Computed values

| formula | symmetry | system | method | remark | result |
|---|---|---|---|---|---|
| BaSrGa4Te8 | C2 | - | DFT (PBEsol) | - | shortest Ga–neighbor distance in the first coordination shell 2.642 Å; longest Ga–X distance (X = first-shell neighbor) 2.653 Å |
| In2Ga4Se3S3 | - | two-dimensional crystal | DFT (PBEsol) | doubtful | shortest Ga–neighbor distance in the first coordination shell 2.304 Å |
| InGa2Al3N6 | Cm | - | DFT (PBEsol) | - | shortest Ga–neighbor distance in the first coordination shell 1.955 Å; longest Ga–X distance (X = first-shell neighbor) 1.972 Å |
| In2GaAlN4 | Cm | - | DFT (PBE) | - | shortest Ga–neighbor distance in the first coordination shell 1.935 Å; longest Ga–X distance (X = first-shell neighbor) 2.030 Å |
| InGa5P3As3 | Pm | - | DFT (PBEsol) | - | shortest Ga–neighbor distance in the first coordination shell 2.352 Å; longest Ga–X distance (X = first-shell neighbor) 2.464 Å |
| Sc2InGa3N6 | Pm | - | DFT (PBEsol) | - | shortest Ga–neighbor distance in the first coordination shell 2.073 Å; longest Ga–X distance (X = first-shell neighbor) 2.205 Å |
| Tl2Ga2SbBi3 | Pm | - | DFT (PBEsol) | - | shortest Ga–neighbor distance in the first coordination shell 2.809 Å; longest Ga–X distance (X = first-shell neighbor) 3.035 Å |
| In3GaAlSb5 | Cm | - | DFT (PBE) | - | shortest Ga–neighbor distance in the first coordination shell 2.697 Å; longest Ga–X distance (X = first-shell neighbor) 2.734 Å |
| Ga5AlP3As3 | Cm | - | DFT (PBEsol) | - | shortest Ga–neighbor distance in the first coordination shell 2.357 Å; longest Ga–X distance (X = first-shell neighbor) 2.449 Å |
| Al3GaO6 | Cm | - | DFT (PBEsol) | - | shortest Ga–neighbor distance in the first coordination shell 1.931 Å; longest Ga–X distance (X = first-shell neighbor) 2.058 Å |
| Sc2AlGaO6 | Cm | - | DFT (PBE) | - | shortest Ga–neighbor distance in the first coordination shell 1.866 Å; longest Ga–X distance (X = first-shell neighbor) 1.945 Å |
| Ga3P2As | Cc | - | DFT (PBEsol) | - | shortest Ga–neighbor distance in the first coordination shell 2.351 Å; longest Ga–X distance (X = first-shell neighbor) 2.441 Å |
| GaAlO3 | Cm | - | DFT (PBEsol) | - | shortest Ga–neighbor distance in the first coordination shell 1.819 Å; longest Ga–X distance (X = first-shell neighbor) 2.082 Å |
| InGaO3 | Cm | - | DFT (PBE) | - | shortest Ga–neighbor distance in the first coordination shell 1.900 Å; longest Ga–X distance (X = first-shell neighbor) 2.124 Å |
| CuGaSSe | Cc | at 8 GPa | DFT (PBEsol) | doubtful | shortest Ga–neighbor distance in the first coordination shell 2.247 Å |
| AlGa3O6 | Cm | - | DFT (PBE) | - | shortest Ga–neighbor distance in the first coordination shell 1.855 Å; longest Ga–X distance (X = first-shell neighbor) 2.098 Å |